Computed values

aqueous conversion of [RuF3(OH)3]²⁻ (octahedral, triplet) to [RuF3(OH)3]²⁻ (octahedral, singlet); ωB97M-V/SMD//B3LYP-D4 with no outer waters (remark: not checked against measurements); standard Gibbs energy change at 25 °C: 61.7 kJ mol⁻¹
aqueous conversion of [Ca(C5H7O2)(H2O)5]⁺ (pentagonal bipyramidal, singlet, ligand bound by 2 carbonyl O) to [Ca(C5H7O2)(H2O)6]⁺ (dodecahedral, singlet, ligand bound by 2 carbonyl O), balanced by liquid water; ligand, in any protonation state: acetylacetonate; LC-ωPBE-D3(BJ)/SMD//B3LYP-D4 with no outer waters (remark: not checked against measurements); standard Gibbs energy change at 25 °C: 17.4 kJ mol⁻¹
aqueous conversion of [In(C2H3O3)(H2O)4]²⁺ (octahedral, singlet, ligand bound by 1 alcohol OH and 1 carboxyl O, protonated at coordinated alcohol O) to [In(C2H3O3)(H2O)5]²⁺ (pentagonal bipyramidal, singlet, ligand bound by 2 carboxyl O, protonated at alcohol O), balanced by liquid water; ligand, in any protonation state: glycolate; ωB97M-V/SMD//B3LYP-D4 with no outer waters (remark: not checked against measurements); standard Gibbs energy change at 25 °C: -0.6 kJ mol⁻¹
the aqueous conversion of [Ti(PO4)(OH)3(H2O)]²⁻ (distorted octahedral, singlet, ligand bound by 2 phosphoryl O) to [Ti(PO4)(OH)3]²⁻ (trigonal bipyramidal, singlet, ligand bound by 2 phosphoryl O), balanced by liquid water; ligand, in any protonation state: phosphate; PBE0-D3(BJ)/SMD//B3LYP-D4 with no outer waters (remark: not checked against measurements); standard Gibbs energy change at 25 °C: -5.3 kJ mol⁻¹
aqueous conversion of [Ce(C2H4NO2)2(H2O)5]⁺ (tricapped trigonal prismatic, doublet, ligand bound by 2 amine N and 2 carboxyl O) to [Ce(C2H4NO2)2(H2O)4]⁺ (square antiprismatic, doublet, ligand bound by 2 amine N and 2 carboxyl O), balanced by liquid water; ligand, in any protonation state: glycinate; r²SCAN-D4/SMD//B3LYP-D4 with no outer waters (remark: not checked against measurements; Ce's f orbital was held fixed, which can move it by several kJ/mol); standard Gibbs energy change at 25 °C: -6.1 kJ mol⁻¹
aqueous conversion of [CoCl3(H2O)3]⁻ (octahedral, quartet) to [CoCl3(H2O)]⁻ (tetrahedral, quartet), water gained or lost referenced to the liquid; ωB97M-V/SMD//B3LYP-D4 with 12 explicit outer waters and a learned potential's vibrations (remark: not checked against measurements; unsure by about 10 kJ/mol); standard Gibbs energy change at 25 °C: 3.0 kJ mol⁻¹
aqueous conversion of [Ru(C3H2O4)(H2O)4] (octahedral, singlet, ligand bound by 2 carboxyl O) to [Ru(C3H2O4)(H2O)5] (octahedral, singlet, ligand bound by 1 carboxyl O), balanced by liquid water; ligand, in any protonation state: malonate; PBE0-D3(BJ)/SMD//B3LYP-D4 with no outer waters (remark: not checked against measurements); standard Gibbs energy change at 25 °C: 17.4 kJ mol⁻¹
aqueous conversion of [Sn(CH3N5)(OH)(H2O)2]⁺ (distorted seesaw, singlet, ligand bound by 1 ring N, protonated at ring N) to [Sn(CH3N5)(OH)(H2O)]⁺ (trigonal pyramidal, singlet, ligand bound by 1 ring N, protonated at ring N), balanced by liquid water; ligand, in any protonation state: 5-aminotetrazolate; ωB97M-V/SMD//B3LYP-D4 with no outer waters (remark: not checked against measurements); standard Gibbs energy change at 25 °C: -2.1 kJ mol⁻¹
aqueous conversion of [Fe(C2H4NO2)2(H2O)2]⁺ (octahedral, sextet, ligand bound by 2 amine N and 2 carboxyl O) to [Fe(C2H4NO2)(C2H5NO2)(OH)(H2O)2]⁺ (octahedral, sextet, ligand bound by 1 amine N and 2 carboxyl O, protonated at amine N), balanced by liquid water; ligand, in any protonation state: glycinate; PBE0-D3(BJ)/SMD//B3LYP-D4 with no outer waters (remark: not checked against measurements); standard Gibbs energy change at 25 °C: 10.6 kJ mol⁻¹
aqueous conversion of [Mn(C2O4)(H2O)4] (octahedral, sextet, ligand bound by 2 carboxyl O) to [Mn(C2O4)(H2O)3] (trigonal bipyramidal, sextet, ligand bound by 2 carboxyl O), balanced by liquid water; ligand, in any protonation state: oxalate; LC-ωPBE-D3(BJ)/SMD//B3LYP-D4 with no outer waters (remark: not checked against measurements); standard Gibbs energy change at 25 °C: 7.5 kJ mol⁻¹
aqueous conversion of [SnCl(H2O)5]³⁺ (octahedral, singlet) to [SnCl(H2O)6]³⁺ (pentagonal bipyramidal, singlet), water gained or lost referenced to the liquid; ωB97M-V/SMD//B3LYP-D4 with no outer waters (remark: not checked against measurements); standard Gibbs energy change at 25 °C: 12.2 kJ mol⁻¹
aqueous conversion of [Al(C2H5O7P2)(OH)(H2O)3]⁻ (octahedral, singlet, ligand bound by 2 phosphoryl O, protonated at alcohol O and phosphoryl O) to [Al(C2H5O7P2)(OH)(H2O)2]⁻ (trigonal bipyramidal, singlet, ligand bound by 2 phosphoryl O, protonated at alcohol O and phosphoryl O), balanced by liquid water; ligand, in any protonation state: 1-hydroxyethane-1,1-diphosphonate; r²SCAN-D4/SMD//B3LYP-D4 with no outer waters (remark: not checked against measurements); standard Gibbs energy change at 25 °C: 7.2 kJ mol⁻¹